Simulation summary

zirconium germanate (space group I4_1/amd, #141)
functional: MS2
electron band mass: 0.58 m_e

lanthanum ferrite (space group Pm-3m, #221)
functional: vdW-DF2
total magnetic moment per atom: 0.47 μ_B/atom
experiment: LaFeO3 (orthorhombic perovskite, Pnma): saturation moment per atom 0.0088 μB (single crystal, in a saturating field, weak ferromagnetic moment of canted antiferromagnet, bulk)

Rb2TiCl5 (space group P4/mmm, #123)
functional: rMS-RPBEl
DOS within ~0.4 eV of E_F: 0.270 states/eV per atom
spin polarization near the Fermi level: 100 %
maximum local spin moment: 0.887 μ_B

Ru2Ni4Al2C (space group P4/mmm, #123)
functional: r2SCAN meta-GGA
volume per atom: 11.5 A^3/atom

ordered HfAuIn0.5Ga0.5 (space group R3m, #160), 2/2 superlattice
functional: DFT (PBEsol)
shear modulus (VRH average): 56.45 GPa
Hill Young's modulus E_H: 148.3 GPa
Poisson's ratio (Hill): 0.313
longitudinal sound speed in the polycrystalline material: 4.071 km s⁻¹
transverse sound velocity v_t of the polycrystalline aggregate: 2.123 km s⁻¹
Debye temperature derived from elastic moduli: 257.7 K

Li2Nb2FeRuPb2 (space group P-4m2), 2 + 2 superlattice
functional: r2SCAN meta-GGA
volume per atom: 15.7 A^3/atom

Ni3Cd (space group P6_3/mmc, #194)
functional: r2SCAN meta-GGA
E_f: 0.14 eV/atom

ordered TaMo1.5W1.5 (space group Pmmm, #47), 1/1 superlattice
functional: EAM (force field)
shear modulus (VRH average): 119.1 GPa
Hill Young's modulus E_H: 310.3 GPa
Poisson's ratio (Hill): 0.302
longitudinal sound speed in the polycrystalline material: 5.234 km s⁻¹
transverse sound velocity v_t of the polycrystalline aggregate: 2.785 km s⁻¹
Debye temperature derived from elastic moduli: 365.9 K

GeAsSe (space group C2/m, #12)
functional: TM
hole effective mass m_h* harmonically averaged over directions: 0.410 m_e

TaCo3 (space group I4/mmm, #139)
functional: vdW-DF-C09
DOS within ~0.4 eV of E_F: 1.275 states/eV per atom

ordered Ba0.5Ca0.5Si2 (space group P6/mmm, #191), 1/1 superlattice
functional: HSE06 hybrid DFT
computed band-gap energy: 0.00 eV

Cr2CN (space group C2/m, #12), 2/2 superlattice
functional: r2SCAN meta-GGA
mean bond length at the N site for 6-fold coordination: 2.019 angstrom
mean bond length at the C site for 6-fold coordination: 2.034 angstrom